Computed values

formula	space group	experiment	functional	result
Tl3UCl7	P1, #1	-	HSE06 hybrid DFT	maximum absolute local magnetic moment on U (atomic-sphere integration) 1.87 Bohr magnetons
Rb2CrO3	C2/c, #15	-	HSE06 hybrid DFT	maximum absolute local magnetic moment on Cr (atomic-sphere integration) 1.60 Bohr magnetons
CaCuTeO5	C2/c	-	HSE06 hybrid DFT	maximum absolute local magnetic moment on Cu (atomic-sphere integration) 0.76 Bohr magnetons
CuHgF4	I4/mcm, #140	-	HSE06 hybrid DFT	maximum absolute local magnetic moment on Cu (atomic-sphere integration) 0.81 Bohr magnetons
Cu2CoTi3(PO4)6	P1, #1	-	HSE06 hybrid DFT	maximum absolute local magnetic moment on Co (atomic-sphere integration) 2.60 Bohr magnetons; maximum absolute local magnetic moment on Cu (atomic-sphere integration) 0.82 Bohr magnetons
Sr2RhIrO6	C2/m, #12	-	HSE06 hybrid DFT	maximum absolute local magnetic moment on Ir (atomic-sphere integration) 0.62 Bohr magnetons; maximum absolute local magnetic moment on Rh (atomic-sphere integration) 0.33 Bohr magnetons; maximum absolute local magnetic moment on O (atomic-sphere integration) 0.19 Bohr magnetons
Ba2Cu3O5	Immm, #71	-	HSE06 hybrid DFT	maximum absolute local magnetic moment on Cu (atomic-sphere integration) 0.68 Bohr magnetons; maximum absolute local magnetic moment on O (atomic-sphere integration) 0.12 Bohr magnetons
Cu3Cr4O12	Im-3, #204	-	HSE06 hybrid DFT	maximum absolute local magnetic moment on Cr (atomic-sphere integration) 1.91 Bohr magnetons; maximum absolute local magnetic moment on O (atomic-sphere integration) 0.13 Bohr magnetons
C12H8CuN4S2	C2/c, #15	-	HSE06 hybrid DFT	maximum absolute local magnetic moment on Cu (atomic-sphere integration) 0.74 Bohr magnetons
MnP2O7	P21/c, #14	-	HSE06 hybrid DFT	maximum absolute local magnetic moment on Mn (atomic-sphere integration) 2.57 Bohr magnetons
Ni3(PO4)2·8H2O	C2/m	-	HSE06 hybrid DFT	maximum absolute local magnetic moment on Ni (atomic-sphere integration) 1.74 Bohr magnetons
TiVO4	C2/m, #12	-	HSE06 hybrid DFT	maximum absolute local magnetic moment on V (atomic-sphere integration) 0.72 Bohr magnetons
dittmarite-type NH4CoPO4·H2O	-	-	HSE06 hybrid DFT	maximum absolute local magnetic moment on Co (atomic-sphere integration) 2.62 Bohr magnetons
GaTi4Te8	F-43m	-	HSE06 hybrid DFT	maximum absolute local magnetic moment on Ti (atomic-sphere integration) 0.86 Bohr magnetons
AgMgHg2F8	P-1, #2	-	HSE06 hybrid DFT	maximum absolute local magnetic moment on Ag (atomic-sphere integration) 0.62 Bohr magnetons
CaMg30FeO32	P4/mmm, #123	-	HSE06 hybrid DFT	maximum absolute local magnetic moment on Fe (atomic-sphere integration) 3.38 Bohr magnetons
NaCoRhF6	P312, #149	-	HSE06 hybrid DFT	maximum absolute local magnetic moment on Co (atomic-sphere integration) 2.66 Bohr magnetons
FeMoO4	P2/c, #13	-	HSE06 hybrid DFT	maximum absolute local magnetic moment on Fe (atomic-sphere integration) 3.43 Bohr magnetons
Tl2Fe2Br7	Cm, #8	-	HSE06 hybrid DFT	maximum absolute local magnetic moment on Fe (atomic-sphere integration) 3.92 Bohr magnetons; maximum absolute local magnetic moment on Br (atomic-sphere integration) 0.14 Bohr magnetons
Tl3W2Cl9	P63/mmc	-	HSE06 hybrid DFT	maximum absolute local magnetic moment on W (atomic-sphere integration) 1.59 Bohr magnetons
SrV2(P2O7)2	P-1, #2	-	HSE06 hybrid DFT	maximum absolute local magnetic moment on V (atomic-sphere integration) 1.55 Bohr magnetons
Ba3SrIr2O9	P-3m1	-	HSE06 hybrid DFT	maximum absolute local magnetic moment on Ir (atomic-sphere integration) 0.87 Bohr magnetons; maximum absolute local magnetic moment on O (atomic-sphere integration) 0.24 Bohr magnetons
Cr5(PO4)4	P-1, #2	-	HSE06 hybrid DFT	maximum absolute local magnetic moment on Cr (atomic-sphere integration) 3.12 Bohr magnetons
MgTi3Se6	P21/m	-	HSE06 hybrid DFT	maximum absolute local magnetic moment on Ti (atomic-sphere integration) 0.84 Bohr magnetons
Rb2Ni2PoO6	C2/m, #12	-	HSE06 hybrid DFT	maximum absolute local magnetic moment on Ni (atomic-sphere integration) 1.72 Bohr magnetons
Ce3O4Br	Cmcm	-	HSE06 hybrid DFT	maximum absolute local magnetic moment on Ce (atomic-sphere integration) 0.93 Bohr magnetons
UO2	Fm-3m	ordered moment 1.82 μB (for U, neutron diffraction)	HSE06 hybrid DFT	maximum absolute local magnetic moment on U (atomic-sphere integration) 1.72 Bohr magnetons
Na2Cu3(SeO3)4·4H2O	P21/c, #14	-	HSE06 hybrid DFT	maximum absolute local magnetic moment on Cu (atomic-sphere integration) 0.78 Bohr magnetons
CeUVO6	P-31c, #163	-	HSE06 hybrid DFT	maximum absolute local magnetic moment on V (atomic-sphere integration) 1.50 Bohr magnetons; maximum absolute local magnetic moment on Ce (atomic-sphere integration) 0.96 Bohr magnetons
Na6NiBr6Cl2	Fm-3m, #225	-	HSE06 hybrid DFT	maximum absolute local magnetic moment on Ni (atomic-sphere integration) 1.67 Bohr magnetons
La2Ir2O7	Fd-3m, #227	-	HSE06 hybrid DFT	maximum absolute local magnetic moment on Ir (atomic-sphere integration) 0.53 Bohr magnetons; maximum absolute local magnetic moment on O (atomic-sphere integration) 0.10 Bohr magnetons
YCoAs2	P4/nmm, #129	-	HSE06 hybrid DFT	maximum absolute local magnetic moment on Co (atomic-sphere integration) 1.65 Bohr magnetons